First-principles data

## sodalite-type Mg4P6N12S, valence-band holes
HSE06 + SOC results
remark: The holes are so heavy that they may hop rather than move in bands, which the calculation assumes
Seebeck coefficient at 600 K (doping 1e+18 per cm³): 854 μV/K
Seebeck coefficient at 600 K (doping 1e+19 per cm³): 655 μV/K
Seebeck coefficient at 600 K (doping 1e+20 per cm³): 457 μV/K
Seebeck coefficient at 600 K (doping 1e+21 per cm³): 258 μV/K

## Li2B2S5 in Cmcm, #63
r²SCAN results
computed least direct gap: 2.80 eV

## ZnMoN2 in P63/mmc, at 300 K
r²SCAN results
frequency below which heat is carried (50%): 164 cm-1
frequency below which heat is carried (90%): 294 cm-1

## lithium hexathiohypodiphosphate (Li4P2S6) in P-3m1, #164, valence-band holes
r2SCAN + SOC results
highest power factor over relaxation time (300 K): 8.1 ×10¹⁰ W/(m K² s)
highest power factor over relaxation time (600 K): 18 ×10¹⁰ W/(m K² s)
highest power factor over relaxation time (900 K): 24 ×10¹⁰ W/(m K² s)

## BaSrNF in R3m, #160, valence-band holes
HSE06 + SOC results
remark: The holes are so heavy that they may hop rather than move in bands, which the calculation assumes
Seebeck coefficient at 300 K (doping 1e+18 per cm³): 846 μV/K
Seebeck coefficient at 300 K (doping 1e+19 per cm³): 648 μV/K
Seebeck coefficient at 300 K (doping 1e+20 per cm³): 449 μV/K
Seebeck coefficient at 300 K (doping 1e+21 per cm³): 249 μV/K

## molybdenum trioxide (MoO3) in Cmcm, #63, O 1s core level
HSE06 results
binding energy from the valence band top: 527.08 eV

## Th2Tl in I4/mcm, #140
PBEsol + SOC results
plasma energy: 3.0 eV
root mean square Fermi speed: 0.36 ×10⁶ m/s
states of both spins at Fermi level: 0.80 per eV per atom
electron phonon coupling lambda: 0.40
transport electron phonon coupling: 0.39
phonon energy below which half of the transport coupling lies: 7.8 meV

## BaGa2Se2S2 in Cccm, #66
r2SCAN+rVV10 results
remark: without LO-TO splitting
highest zone-center phonon: 371 cm-1